DFT results

amorphous Ga-Zn-O with Ga:Zn = 1:1, Ga atom (bonded to 4 O; 3.65 Å from the defect) at an O vacancy (charge +2; the missing O was bonded to 2 Ga and 1 Zn; nearest metals Ga at 1.9 Å, Zn at 2.0 Å, Ga at 2.7 Å, Ga at 3.3 Å and Zn at 3.4 Å); HSE06 on r²SCAN geometries (remark: such values missed their lab check; a learned potential made the glass); quadrupole coupling C_Q of ⁷¹Ga: -15.7 MHz
a-InGaZnO (In:Ga:Zn = 1:4:1), Ga atom (bonded to 5 O at 1.83 to 2.18 Å), defect-free, quenched sample 5; r²SCAN (remark: such values missed their lab check; a learned potential made the glass); quadrupole coupling C_Q of ⁷¹Ga: 20.0 MHz; field-gradient asymmetry η: 0.67
amorphous In-Ga oxide (In:Ga = 1:5), Ga atom (bonded to 4 O; 3.75 Å from the defect) at interstitial H (charge -1; as a hydroxyl; nearest metals Ga at 2.4 Å, Ga at 2.5 Å, In at 2.6 Å, Ga at 3.0 Å and Ga at 3.1 Å); r²SCAN (remark: such values missed their lab check; a learned potential made the glass; metals trap two of the electrons, and in HSE06 such forms are almost never as stable as charge +1); quadrupole coupling C_Q of ⁷¹Ga: -14.6 MHz; field-gradient asymmetry η: 0.67
a-InGaZnO (In:Ga:Zn = 3:1:1), Ga atom (bonded to 4 O; 3.98 Å from the defect) at an O vacancy with one H 3.4 Å away (charge -1; as H on metal; the missing O was bonded to 2 In, 1 Ga and 1 Zn; the metals nearest to the vacant site are In at 1.9 Å, In at 1.9 Å, In at 2.5 Å, Zn at 2.5 Å and Ga at 3.3 Å); LAK on r²SCAN geometries (remark: such values missed their lab check; a learned potential made the glass; metals trap two of the electrons, and in HSE06 such forms are almost never as stable as charge +1; the sign means little, as η is near 1); quadrupole coupling C_Q of ⁷¹Ga: 10.4 MHz
amorphous Ga-Zn-O with Ga:Zn = 5:1, Ga atom (with a share of the trapped electrons; neighbours O at 1.85, 1.89 and 1.92 Å; nearest metal Ga at 2.49 Å; 1.52 Å from the defect) at an O vacancy (charge 0; the missing O was bonded to 3 Ga; nearest metals Ga at 1.5 Å, Ga at 1.5 Å, Ga at 2.0 Å, Ga at 3.2 Å and Zn at 3.3 Å); HSE06 on r²SCAN geometries (remark: such values missed their lab check; a learned potential made the glass; the sign means little, as η is near 1); quadrupole coupling C_Q of ⁷¹Ga: -17.8 MHz; field-gradient asymmetry η: 0.98
amorphous In-Ga-O with In:Ga = 2:1, Ga atom (bonded to 5 O; 3.82 Å from the defect) at an O vacancy (charge 0; the missing O was bonded to 2 In and 1 Ga; nearest metals Ga at 1.6 Å, In at 2.0 Å, In at 2.6 Å, In at 3.1 Å and In at 3.4 Å); HSE06 on r²SCAN geometries (remark: such values missed their lab check; a learned potential made the glass); quadrupole coupling C_Q of ⁷¹Ga: -10.2 MHz
amorphous Ga2O3, Ga atom (bonded to 4 O at 1.85 to 1.88 Å), defect-free, quenched sample 6; r²SCAN (remark: such values missed their lab check; a learned potential made the glass); quadrupole coupling C_Q of ⁷¹Ga: 8.1 MHz; field-gradient asymmetry η: 0.85
amorphous Ga-Zn-O with Ga:Zn = 2:1, Ga atom (bonded to 4 O; 3.74 Å from the defect) at an O vacancy with one H 2.6 Å away (charge -1; as H on metal; the missing O was bonded to 3 Ga; the metals nearest to the vacant site are Ga at 1.4 Å, Ga at 1.6 Å, Ga at 2.2 Å, Ga at 3.4 Å and Zn at 3.4 Å); LAK on r²SCAN geometries (remark: such values missed their lab check; a learned potential made the glass; metals trap two of the electrons); quadrupole coupling C_Q of ⁷¹Ga: 10.0 MHz
amorphous In-Ga oxide (In:Ga = 1:2), Ga atom (bonded to 5 O at 1.85 to 2.04 Å), defect-free, quenched sample 8; HSE06 on r²SCAN geometries (remark: such values missed their lab check; a learned potential made the glass); quadrupole coupling C_Q of ⁷¹Ga: -12.9 MHz
a-InGaZnO (In:Ga:Zn = 2:3:1), Ga atom (neighbours O at 1.85, 1.87, 2.11 and 2.16 Å; H at 1.60 Å; nearest metal Ga at 3.30 Å; 1.6 Å from the defect) at an O vacancy holding one H (charge +1; as H on metal; the missing O was bonded to 2 In and 2 Ga; nearest metals Ga at 1.9 Å, Ga at 2.4 Å, In at 2.4 Å, In at 2.8 Å and In at 3.4 Å); LAK on r²SCAN geometries (remark: such values missed their lab check; a learned potential made the glass); quadrupole coupling C_Q of ⁷¹Ga: -26.4 MHz; field-gradient asymmetry η: 0.83
amorphous Ga-Zn oxide (Ga:Zn = 1:2), Ga atom (bonded to 3 O and 1 H; to 4 O without the defect; 1.74 Å from the defect) at an O vacancy holding one H (charge +1; as H on metal; the missing O was bonded to 3 Ga; nearest metals Ga at 1.8 Å, Ga at 1.9 Å, Ga at 2.5 Å, Zn at 3.4 Å and Zn at 3.6 Å); LAK on r²SCAN geometries (remark: such values missed their lab check; a learned potential made the glass; includes a lasting rearrangement of the glass); quadrupole coupling C_Q of ⁷¹Ga: 31.4 MHz
amorphous In-Ga-O with In:Ga = 1:1, Ga atom (bonded to 4 O; 3.98 Å from the defect) at an O vacancy (charge +2; the missing O was bonded to 1 In and 2 Ga; nearest metals Ga at 2.2 Å, Ga at 2.3 Å, In at 2.5 Å, Ga at 2.8 Å and Ga at 3.6 Å); HSE06 on r²SCAN geometries (remark: such values missed their lab check; a learned potential made the glass); quadrupole coupling C_Q of ⁷¹Ga: 8.6 MHz
a-InGaZnO (In:Ga:Zn = 3:2:1), Ga atom (bonded to 4 O at 1.80 to 1.88 Å), defect-free, quenched sample 6; HSE06 on r²SCAN geometries (remark: such values missed their lab check; a learned potential made the glass); quadrupole coupling C_Q of ⁷¹Ga: -19.2 MHz
a-InGaZnO (In:Ga:Zn = 1:3:2), Ga atom (bonded to 6 O; to 5 O without the defect; 2.44 Å from the defect) at interstitial H (charge -1; as a hydroxyl; nearest metals Zn at 2.4 Å, Ga at 2.4 Å, In at 2.7 Å, Zn at 2.8 Å and Zn at 2.8 Å); LAK on r²SCAN geometries (remark: such values missed their lab check; a learned potential made the glass; metals trap two of the electrons, and in HSE06 such forms are almost never as stable as charge +1; the sign means little, as η is near 1); quadrupole coupling C_Q of ⁷¹Ga: 15.7 MHz